Formula; Symmetry; Theory; Remark; Result
Pt2Cl5F3; Cm, monoclinic; r²SCAN; doubtful; hole mass (harmonic mean over directions) 2.280 m_e
Ag2SnGeBr6; R3, rhombohedral; TASK; doubtful; hole mass (harmonic mean over directions) 1.830 m_e
calcium strontium titanium oxide Ca2SrTi2O7; I4/mmm, tetragonal; GGA-PBEsol; -; "hole mass (harmonic mean over directions) 1.249 m_e; shear modulus (Hill average) 95.69 GPa; Young's modulus (Hill average) 239.9 GPa; elastic constant C11 306.9 GPa; elastic constant C12 78.75 GPa"
CsRbGeBr2Cl2; I4mm, tetragonal; r²SCAN; -; "hole mass (harmonic mean over directions) 0.155 m_e; highest zone-centre vibration of the computed cell 207.2 cm⁻¹"